Task: estimate the r2SCAN+rVV10 result for the (010) surface of Sr3Al2Ge2 (Immm) (9.6 Å film).
Answer: density of states within about 0.2 eV of the Fermi level 0.478 states/eV per atom

Q: What does DFT-HSE06 give for a (112̄0)-oriented Nb₄CuGaC₂ surface (P6̄m2) (6.2 Å film)?
A: The density of states within about 0.2 eV of the Fermi level is 0.426 states/eV per atom.

Task: estimate the DFT (LDA) result for a (112̄0)-oriented SrCoNi₂ surface (R3̄m) (8.0 Å film).
Answer: density of states within about 0.2 eV of the Fermi level 1.328 states/eV per atom, spin polarisation near the Fermi level -57.65 % and largest spin moment on one atom 1.614 μB

Q: What does DFT-PBEsol give for a (110)-oriented Fe₄Pt₅ surface (I4/mmm) (5.7 Å film)?
A: The density of states within about 0.2 eV of the Fermi level is 1.009 states/eV per atom, the spin polarisation near the Fermi level is -55.23 % and the largest spin moment on one atom is 3.172 μB.

Q: What does SOGGA give for a (001) film of TiPSe (about 12 Å thick (on the ordered crystal's own axes), with Te for the outermost Se)?
A: The density of states within about 0.2 eV of the Fermi level is 0.360 states/eV per atom.

Task: estimate the HISS result for a (110)-oriented Rh₄Cu surface (I4/m) (8.4 Å film).
Answer: density of states within about 0.2 eV of the Fermi level 0.736 states/eV per atom

Task: estimate the r2SCAN+rVV10 result for a (110)-oriented Ni₃ZnAl₂ surface (P4/mmm) (8.1 Å film).
Answer: density of states within about 0.2 eV of the Fermi level 0.462 states/eV per atom

Q: What does DFT-r2SCAN give for Ag₂TeS (Cmc2₁)?
A: The density of states within about 0.2 eV of the Fermi level is 0.119 states/eV per atom.

Task: estimate the DFT-r2SCAN result for a (110)-oriented Y₅Pd₄Ga surface (P4/mmm) (7.4 Å film).
Answer: density of states within about 0.2 eV of the Fermi level 0.698 states/eV per atom

Task: estimate the DFT-r2SCAN result for the (001) surface of PdNi2B (Cmcm) (10.0 Å film).
Answer: density of states within about 0.2 eV of the Fermi level 0.607 states/eV per atom

Q: What does DFT-HSE06 give for Ni₄Cu₃Al (I4/mmm)?
A: The density of states within about 0.2 eV of the Fermi level is 0.350 states/eV per atom.

Q: What does r2SCAN+rVV10 give for the (010) surface of Ti5V3C2N2 (Cm) (10.2 Å film)?
A: The density of states within about 0.2 eV of the Fermi level is 0.552 states/eV per atom and the spin polarisation near the Fermi level is 5.81 %.

Q: What does SOGGA give for a (112̄0)-oriented IrCo₂Pt surface (R3̄m) (7.9 Å film)?
A: The density of states within about 0.2 eV of the Fermi level is 1.492 states/eV per atom, the spin polarisation near the Fermi level is -34.54 % and the largest spin moment on one atom is 1.975 μB.

Task: estimate the DFT-r2SCAN result for the (010) surface of W3Mo2 (Fmmm) (4.5 Å film).
Answer: density of states within about 0.2 eV of the Fermi level 0.937 states/eV per atom

Task: estimate the DFT-r2SCAN result for a (110)-oriented Fe₂CoAl surface (F4̄3m) (9.9 Å film).
Answer: density of states within about 0.2 eV of the Fermi level 0.681 states/eV per atom, spin polarisation near the Fermi level -45.40 % and largest spin moment on one atom 2.928 μB

Q: What does MS-B86bl give for BaPd₂Au (R3̄m)?
A: The density of states within about 0.2 eV of the Fermi level is 0.374 states/eV per atom and the mean Fermi velocity is 7.699 10⁵ m/s.

Q: What does BEEF-vdW give for SrAu₂P (I4̄m2)?
A: The density of states within about 0.2 eV of the Fermi level is 0.525 states/eV per atom, the mean Fermi velocity is 3.635 10⁵ m/s, the shear modulus (Hill average) is 11.28 GPa, the Young's modulus (Hill average) is 31.86 GPa, the elastic constant C11 is 128.1 GPa and the elastic constant C12 is 26.08 GPa.

Task: estimate the DFT-HSE06 result for a (010)-oriented Sr₂Ni₂Sn₂N surface (C2/m) (10.4 Å film).
Answer: density of states within about 0.2 eV of the Fermi level 0.304 states/eV per atom

Q: What does DFT-HSE06 give for La₂AsTe (P4/mmm)?
A: The density of states within about 0.2 eV of the Fermi level is 0.323 states/eV per atom and the mean Fermi velocity is 8.211 10⁵ m/s.

Q: What does DFT-HSE06 give for a slab model of the (111) surface of YbPb₃ (about 8 Å thick)?
A: The density of states within about 0.2 eV of the Fermi level is 0.559 states/eV per atom.

Q: What does WC give for Ta₃Pt₄ (I4/mmm)?
A: The density of states within about 0.2 eV of the Fermi level is 0.480 states/eV per atom.

Q: What does r2SCAN+SOC give for a (100)-oriented Ag₂CuIn₄ surface (C2/m) (11.9 Å film)?
A: The density of states within about 0.2 eV of the Fermi level is 0.339 states/eV per atom.

Q: What does DFT-HSE06 give for a (100)-oriented Zr₄PtCu surface (I422) (6.6 Å film)?
A: The density of states within about 0.2 eV of the Fermi level is 0.978 states/eV per atom.

Q: What does DFT-r2SCAN give for the (001) surface of Ca2Ni (Cmcm) (4.0 Å film)?
A: The density of states within about 0.2 eV of the Fermi level is 0.700 states/eV per atom.